Calculated properties

| crystal | symmetry | method | spin magnetic moment of La [Bohr magnetons] |
|---|---|---|---|
| La5Ge3 | P63/mcm | AM05 | 0.00 |